## InGaZnO$_4$ in a low-density amorphous state at 5.53 g/cm³, O atom (bonded to 1 Ga and 3 Zn; 3.14 Å from the defect) at an O vacancy holding one H (charge -1; as H on metal; the missing O was bonded to 1 Ga and 3 Zn; nearest metals Zn at 2.0 Å, Ga at 2.2 Å, Zn at 2.5 Å, Zn at 2.5 Å and Zn at 2.7 Å)
HSE06 on r²SCAN geometries results
remark: such values missed their lab check; a learned potential made the glass; it may ionize in a larger cell; metals trap two of the electrons, and in HSE06 such forms are almost never as stable as charge +1
quadrupole coupling C_Q of ¹⁷O: 3.02 MHz